Simulation summary

When NaSrSb (space group P63/mmc) is calculated with TPSSh, the calculated minimum direct band gap is 0.332 eV.
When L12 Ni3Pt (biaxially strained by -1% in the (111) plane) is calculated with PBEsol+SOC, the DOS near E_F (about ±0.2 eV) is 1.667 states/eV per atom, the max. atomic spin moment m_s is 0.613 Bohr magnetons and the maximum magnitude of the site-projected orbital moment is 0.088 Bohr magnetons.
When Ga3InP3As (space group R3m, rhombohedral) is calculated with PET-OMAD-S (machine-learned potential), the formation energy is -0.30 eV per atom.
We ran PET-OMat-S (machine-learned potential) on HfZr3Ni2Ge2Si2 (space group Cm) (at 5 GPa) and found that its mean atomic volume is 15.9 Å^3/atom.
When In7P5As2 (space group I-4m2, tetragonal) (biaxially strained by +1.5% in the (100) plane) is calculated with r2SCAN, the calculated electronic band gap is 0.49 eV.
When In5GaTe8 (space group I-4) is calculated with HSE06, the DOS near E_F (about ±0.4 eV) is 0.254 states/eV per atom.
When Sr4As2ClBr (space group P-1, triclinic) (chemically ordered, P2/m) is calculated with HSE06, the calculated electronic band gap is 2.07 eV.
We ran r2SCAN on CaAs (space group P-62m) (+0.5% uniaxial strain along [0001]) and found that its average strain perpendicular to the loading direction is -0.087 %.
When Y3Ni2CuAl3 (space group P-62m) is calculated with r2SCAN, the mean atomic volume is 18.3 Å^3/atom.
When AlW3Nb3Ti (space group R3, rhombohedral) (+1.5% [11-20] uniaxial strain, lateral dimensions fixed) is calculated with r2SCAN, the average nearest-neighbour interatomic distance is 2.626 Å, the shortest center-to-vertex distance in the Ti coordination polyhedron is 2.845 Å and the first-shell Ti bond distance (max.) is 2.893 Å.
When Sb2InSn (space group P4/mmm, tetragonal) (-3% biaxial (001) strain at constant perpendicular cell length) is calculated with PBEsol+D3(BJ)-ATM+SOC (remark: doubtful), the energy relative to the unstrained structure is 30.96 meV/atom.
When SnHf3C2 (space group P63/mmc, hexagonal) is calculated with PET-MAD-S 1.6 (machine-learned potential), the bulk modulus B is 144 GPa.